{"compound": "Fe5CoNi6", "space_group": "Cmmm", "method": "PBEsol", "energy of formation [eV/atom]": -0.05}
{"compound": "TiCoCu", "space_group": "I4mm", "system": "+1.6% biaxial strain in the (001) plane", "method": "PBEsol", "lattice constant a [Å]": 3.081, "lattice constant c [Å]": 7.893, "density [g/cm³]": 7.549, "mean distance to the nearest neighbour [Å]": 2.507, "shortest distance from Ti to its first shell of neighbours [Å]": 2.487, "longest distance from Ti to its first shell of neighbours [Å]": 3.081}
{"compound": "Al₂Cu₆Ni₃Ir", "space_group": "P3m1", "method": "LDA", "density of states within about 0.4 eV of the Fermi level [states/eV per atom]": 0.541}
{"compound": "Ga₅InTe₃Se₃", "space_group": "Cm", "method": "HSE06+D3(BJ)", "calculated smallest direct gap [eV]": 1.699}
{"compound": "Ti4NiCu3", "space_group": "Pmm2", "method": "PET-OMat-S (machine-learned potential)", "lowest optical phonon at the zone centre (negative if imaginary) [cm⁻¹]": 97.86}
{"compound": "ZrYBa₂O₆", "space_group": "C2/m", "system": "+2.25% biaxial strain in the (010) plane", "method": "OFR2", "density of states within about 0.2 eV of the Fermi level [states/eV per atom]": 0.986}
{"compound": "ScInN₂", "space_group": "P3m1", "method": "SevenNet-0 (machine-learned potential)", "shear modulus (Hill average) [GPa]": 58.53, "Young's modulus (Hill average) [GPa]": 155.3, "highest zone-centre vibration of the computed cell [cm⁻¹]": 545.6, "energy relative to the P-3m1 order with 50% unlike pairs [meV/atom]": -7.987, "Poisson's ratio (Hill average)": 0.327, "longitudinal speed of sound in a polycrystal [km/s]": 6.453}
{"compound": "μ-Mo₆Fe₇", "method": "PBEsol", "remark": "doubtful", "energy of formation [eV/atom]": -0.06}
{"compound": "In₅Ti₄Sc", "space_group": "P4/mmm", "method": "PBEsol", "spin polarisation near the Fermi level [%]": 7.81, "largest spin moment on one atom [μB]": 0.387}
{"compound": "Na₂SeS", "space_group": "P6₃mc", "system": "+1.6% biaxial strain in the (10-10) plane", "method": "vdW-DF2", "hole mass (harmonic mean over directions) [m_e]": 0.756}
{"compound": "In₃Al₄AsBi₆", "space_group": "R3m", "system": "-0.8% uniaxial strain along [0001]", "method": "r2SCAN", "lattice constant a [Å]": 4.560, "lattice constant c [Å]": 77.57, "density [g/cm³]": 6.352, "mean distance to the nearest neighbour [Å]": 2.747, "shortest distance from Al to its first shell of neighbours [Å]": 2.736, "longest distance from Al to its first shell of neighbours [Å]": 2.774}
{"compound": "MoCr5AlGa", "space_group": "Pmm2", "method": "GAM", "calculated band gap [eV]": 0.00}
{"compound": "AlIn₄P₂Sb₃", "space_group": "C2", "system": "+5.4% shear strain between [001] and [010]", "method": "HSE06", "mean electron mass [m_e]": 0.06}
{"compound": "SnCdK₂Cl₆", "space_group": "R3", "system": "on the lattice of K2CdSnBr6", "method": "PBEsol", "mean electron mass [m_e]": 0.43}
{"compound": "Cr3W2", "space_group": "C2/m", "method": "HSE06", "density of states within about 0.2 eV of the Fermi level [states/eV per atom]": 0.409}
{"compound": "NaScS2", "space_group": "P63/mmc", "method": "r2SCAN", "density [g/cm³]": 2.701, "mean distance to the nearest neighbour [Å]": 2.668, "lattice constant a [Å]": 3.749, "lattice constant c [Å]": 13.34, "mean distance from the Na site to its 6 nearest neighbours [Å]": 2.880}
{"compound": "W7O6F30", "space_group": "R-3", "method": "r2SCAN+rVV10", "density [g/cm³]": 5.662, "mean distance to the nearest neighbour [Å]": 1.849, "lattice constant a [Å]": 8.561, "lattice constant c [Å]": 27.07, "mean distance from the W site to its 6 nearest neighbours [Å]": 1.856}
{"compound": "FeHfSr₂O₆", "space_group": "Fm3̄m", "method": "PBEsol", "density [g/cm³]": 7.045, "mean distance to the nearest neighbour [Å]": 2.065, "lattice constant a [Å]": 7.812, "mean distance from the Sr site to its 12 nearest neighbours [Å]": 2.763}
{"compound": "Pb₄Si₇C", "space_group": "Pm", "method": "r2SCAN", "volume [Å³/atom]": 23.6}
{"compound": "Al₄BP₅", "space_group": "I4̄m2", "method": "PBEsol", "mean electron mass [m_e]": 0.37}
{"compound": "RhAuO₂", "space_group": "P6₃/mmc", "method": "PBEsol", "energy of formation [eV/atom]": -0.46}
{"compound": "IrCr₂", "space_group": "Fd3̄m", "method": "PBEsol", "volume [Å³/atom]": 12.0}
{"compound": "Ni₂PtCo₃W₂", "space_group": "Pmm2", "system": "+1.5% uniaxial strain along [001], other dimensions held", "method": "HSE06", "calculated band gap [eV]": 0.00}
{"compound": "CoCu5Ni2", "space_group": "I4/mmm", "method": "EAM (force field)", "remark": "without LO-TO splitting", "top optical phonon [cm-1]": 296}
{"compound": "Ru₅Ti₃", "space_group": "P4/mmm", "method": "PBEsol", "lowest optical phonon at the zone centre (negative if imaginary) [cm⁻¹]": 74.00}
{"compound": "HfNbCSb", "space_group": "P-3m1", "method": "PET-OMAD-S (machine-learned potential)", "volume [Å³/atom]": 16.2}
{"compound": "Hf4CO", "space_group": "Pmmm", "method": "r2SCAN", "density of states within about 0.4 eV of the Fermi level [states/eV per atom]": 0.407, "energy relative to the I41md order [meV/atom]": 11.35}
{"compound": "Ni₂TiSi₆", "space_group": "P3̄m1", "method": "vdW-DF-C09", "density of states within about 0.2 eV of the Fermi level [states/eV per atom]": 0.400}
{"compound": "Ag₄CaP₂", "space_group": "R3̄m", "method": "r2SCAN", "density of states within about 0.2 eV of the Fermi level [states/eV per atom]": 0.076}
{"compound": "HgMgS₂", "space_group": "P2₁/m", "method": "r2SCAN+rVV10", "energy of formation [eV/atom]": -0.86}
{"compound": "PbSc₄AsTe₂", "space_group": "P2/m", "method": "PET-OMat-S (machine-learned potential)", "remark": "without LO-TO splitting", "top optical phonon [cm-1]": 224}
{"compound": "AuTlS₂", "space_group": "Cmcm", "method": "r2SCAN", "hole mass (harmonic mean over directions) [m_e]": 0.718}